Simulation summary

NbVO₅ (space group P2₁/m, #11) was studied in PET-OMAD-S+D3(BJ) (machine-learned potential), where its bulk modulus equals 59 GPa.

Within SevenNet-0 (machine-learned potential), GdTi2Ir2 (space group Fmmm) (remark: doubtful: it relaxed to a cell whose proportions differ from the given one's by over 8%) is found to have a bulk modulus of 146 GPa.

LiAlS₂ (lithium aluminum disulfide) (space group R3m, #160) was studied in SevenNet-l3i5 (machine-learned potential), where its bulk modulus equals 60 GPa.

In6Ga2TeSe7 (space group Cm) was studied in PET-OMat-S+D3(BJ) (machine-learned potential), where its bulk modulus equals 27 GPa.

Within HSE06, GaAl₃AsP₂Bi (space group Cm, #8) is found to have a bulk modulus of 72 GPa.

Within PBEsol, Li₆Zn₅Sn (space group Immm, #71) is found to have a bulk modulus of 39 GPa.

Li₂BaSrBi₂ (space group C2/m, #12) was studied in r2SCAN, where its bulk modulus equals 30 GPa.

La4AlGa3 (space group C2/m) was studied in r2SCAN, where its bulk modulus equals 58 GPa.

Within MACE-MPA-0 (machine-learned potential), Al₃B₃N₃SbP₂ (space group P31m, #157) is found to have a bulk modulus of 101 GPa.

PbN₃Br (space group P2₁/m, #11) was studied in r2SCAN, where its bulk modulus equals 42 GPa.

Within PET-MAD-S 1.6 (machine-learned potential), Pd₂SnP (space group Pnma, #62) is found to have a bulk modulus of 114 GPa.

Within PBEsol, Mg₄TiPt₅ (space group P4/mmm, #123) is found to have a bulk modulus of 141 GPa.

BaHfAu2Ga2 (space group P-6m2) was studied in PET-OMAD-S (machine-learned potential), where its bulk modulus equals 76 GPa.

Within PBE0, CsTiTe₂ (space group C2/c, #15) is found to have a bulk modulus of 11 GPa.

Zn₂Ge₂Sb₃As (space group C2, #5) was studied in MACE-MPA-0 (machine-learned potential), where its bulk modulus equals 49 GPa.

Rh₃Ga₂S₂ (space group R-3m, #166) was studied in r2SCAN, where its bulk modulus equals 124 GPa.